{"compound": "Ni in fcc Rh (at the Σ7 (321)[-111] STGB)", "system": "substituting for Rh, 1.23 solute atoms per nm²", "method": "PBEsol", "remark": "the functionals differ on the solute's moment", "magnetic moment of the Ni solute [μB]": 0.00}